First-principles data

optB88-vdW predicts that La2CuPtAu2Ge4 in C222 (remark: doubtful: it includes the strain energy of another functional's geometry) has an enthalpy of formation of -0.64 eV per atom.
DFT-PBEsol predicts that Sc2Ti4C3 in C2/m has an enthalpy of formation of -0.61 eV per atom.
DFT-r2SCAN gives LaP2O4I in P4/mmm an enthalpy of formation of -1.53 eV per atom.
DFT-PBEsol gives BeHgCdSe3 in Imm2 an enthalpy of formation of -0.46 eV per atom.